With HSE06, we obtain for As substituting for Si (As$_{\mathrm{Si}}$) (next to 3 Si, 5 Ta and 2 V) in Ta$_{4}$V$_{2}$Si$_{5}$ in C2/c, #15 (1 in 20) a ΔE$_{sub}$ of 0.56 eV.
With r²SCAN, we obtain for In substituting for Nb (In$_{\mathrm{Nb}}$) in C15 NbCr$_{2}$ in Fd$\bar{3}$m, #227 (1 in 8) a ΔE$_{sub}$ of 0.43 eV.
With rev-vdW-DF2, we obtain for Hf substituting for Ti (Hf$_{\mathrm{Ti}}$) in TiV$_{5}$W$_{2}$ in I4/mmm, #139 (1 in 4) (remark: doubtful: it includes the strain energy of another functional's geometry) a ΔE$_{sub}$ of 0.46 eV.
Calculations on As substituting for O (As$_{\mathrm{O}}$) in double perovskite Sr$_{2}$CoNbO$_{6}$ in Fm$\bar{3}$m, #225 (1 in 24) with PBEsol (remark: doubtful) yield a ΔE$_{sub}$ of 8.00 eV.
With SevenNet-0 (machine-learned potential), we obtain for Co substituting for Au (Co$_{\mathrm{Au}}$) in AuCr$_{4}$GaS$_{8}$ in F$\bar{4}$3m, #216 (1 in 4) (remark: not the ground state) a ΔE$_{sub}$ of 0.20 eV.
Calculations on Cd substituting for Ga (Cd$_{\mathrm{Ga}}$) in Ga$_{2}$Ti$_{2}$O$_{7}$ in P2$_{1}$/c, #14 (1 in 8) with r²SCAN yield a ΔE$_{sub}$ of 3.64 eV.
Calculations on Ag substituting for Y (Ag$_{\mathrm{Y}}$) in Y$_{2}$C$_{3}$N$_{6}$ in C2/m, #12 (1 in 6) with r²SCAN yield a ΔE$_{sub}$ of 9.72 eV.
With PBEsol, we obtain for P substituting for O (P$_{\mathrm{O}}$) (4-fold site) in orthorhombic LaScO$_{3}$ in Pnma, #62 (1 in 24) a ΔE$_{sub}$ of 7.64 eV.
With PBEsol, we obtain for Be substituting for Al (Be$_{\mathrm{Al}}$) (site 2 of 4) in Al$_{7}$P$_{2}$As$_{5}$ in I$\bar{4}$m2, #119 (1 in 14) a ΔE$_{sub}$ of 1.38 eV.
Calculations on Zn substituting for Hg (Zn$_{\mathrm{Hg}}$) in HgWO$_{4}$ in C2/c, #15 (1 in 4) with HSE06 (remark: doubtful: it includes the strain energy of another functional's geometry) yield a ΔE$_{sub}$ of -1.91 eV.
With PBEsol, we obtain for I substituting for Te (I$_{\mathrm{Te}}$) (site 1 of 2) in MgCu$_{2}$SiSTe$_{3}$ in Cm, #8 (1 in 12) (remark: doubtful) a ΔE$_{sub}$ of 0.62 eV.
With HSE06, we obtain for Pd substituting for As (6-fold site) in As2Se3 in C2/m (1 in 12) (remark: doubtful: it includes the strain energy of another functional's geometry) a ΔE$_{sub}$ of -0.24 eV.
With PBEsol, we obtain for Rb substituting for Ba in BaSi2 in P4332 (1 in 8) a ΔE$_{sub}$ of 1.48 eV.
With HSE06, we obtain for Ba substituting for Sr in SrCa2Ga2 in I4/mmm (1 in 5) a ΔE$_{sub}$ of -0.08 eV.
Calculations on S substituting for O (S$_{\mathrm{O}}$) (site 2 of 3) in Pd$_{4}$AgO$_{8}$ in C2/m, #12 (1 in 16) with r2SCAN+D3(BJ) yield a ΔE$_{sub}$ of 0.15 eV.
With HSE06, we obtain for As substituting for N (As$_{\mathrm{N}}$) in Y$_{2}$NO in R$\bar{3}$m, #166 (1 in 7) a ΔE$_{sub}$ of 2.95 eV.
Calculations on Al substituting for Zn (Al$_{\mathrm{Zn}}$) in LaPt$_{4}$Zn in Cmmm, #65 (1 in 6) with PBEsol yield a ΔE$_{sub}$ of -1.23 eV.
Calculations on Te substituting for P (Te$_{\mathrm{P}}$) (site 3 of 4) in In$_{2}$PAs in P3m1, #156 (1 in 12) with r2SCAN+D4 (remark: doubtful) yield a ΔE$_{sub}$ of 0.79 eV.
Calculations on Ta substituting for Ca (12-fold site) in Ca3Zn2Ga9 in C2/m (1 in 6) with optB88-vdW (remark: doubtful: it includes the strain energy of another functional's geometry) yield a ΔE$_{sub}$ of 3.50 eV.
Calculations on Li substituting for Zn (Li$_{\mathrm{Zn}}$) in ZrTiZn$_{4}$ in F$\bar{4}$3m, #216 (1 in 16) with r²SCAN yield a ΔE$_{sub}$ of 0.63 eV.
Calculations on Ga substituting for Si (site 6 of 9) in Si in P21/m (1 in 36) with PBEsol yield a ΔE$_{sub}$ of 0.74 eV.
With r²SCAN, we obtain for Pb substituting for Sn in BaIn2Ir4Sn4 in I-42m (1 in 12) a ΔE$_{sub}$ of 0.69 eV.
With MACE-MPA-0 (machine-learned potential), we obtain for Ge substituting for Al (Ge$_{\mathrm{Al}}$) in BiRu$_{2}$AlO$_{6}$ in R3, #146 (1 in 4) a ΔE$_{sub}$ of 3.58 eV.
Calculations on N substituting for Se (N$_{\mathrm{Se}}$) (site 2 of 3) in Y$_{6}$AsSe$_{5}$ in C2/m, #12 (1 in 15) with r2SCAN+rVV10+SOC (remark: doubtful: it includes the strain energy of another functional's geometry) yield a ΔE$_{sub}$ of 0.69 eV.
With HSE06, we obtain for Ti substituting for Nb (Ti$_{\mathrm{Nb}}$) in Ta$_{3}$NbMo$_{4}$ in P4/mmm, #123 (1 in 4) a ΔE$_{sub}$ of 0.42 eV.
With r2SCAN+SOC, we obtain for Se substituting for Sb (Se$_{\mathrm{Sb}}$) (next to 1 Ga and 3 In) in In$_{2}$Ga$_{4}$AlSb$_{7}$ in Imm2, #44 (1 in 14) (remark: doubtful: it includes the strain energy of another functional's geometry) a ΔE$_{sub}$ of -0.17 eV.
Calculations on Cd substituting for Mg (Cd$_{\mathrm{Mg}}$) in MgScIrPt in P4mm, #99 (1 in 8) with r²SCAN yield a ΔE$_{sub}$ of 1.08 eV.
Calculations on Pd substituting for Nb (Pd$_{\mathrm{Nb}}$) in Nb$_{3}$Se$_{4}$ in P6$_{3}$/m, #176 (1 in 12) with SOGGA (remark: doubtful: it includes the strain energy of another functional's geometry) yield a ΔE$_{sub}$ of 1.83 eV.
With PBEsol, we obtain for Li substituting for Cu (Li$_{\mathrm{Cu}}$) in SrCuGe in P4/nmm, #129 (1 in 8) a ΔE$_{sub}$ of -0.24 eV.
With LDA, we obtain for Mo substituting for Cu in Cu2HgSiSe4 in Pmn21 (1 in 8) (remark: doubtful: it includes the strain energy of another functional's geometry) a ΔE$_{sub}$ of 3.40 eV.
Calculations on Sn substituting for Zn (Sn$_{\mathrm{Zn}}$) in MgZnO$_{2}$ in P3m1, #156 (1 in 9) with LDA (remark: doubtful: it includes the strain energy of another functional's geometry) yield a ΔE$_{sub}$ of 1.77 eV.
Calculations on Cd substituting for Cu (Cd$_{\mathrm{Cu}}$) in PtNiCuAl$_{3}$ in P3m1, #156 (1 in 6) with PBEsol yield a ΔE$_{sub}$ of 1.62 eV.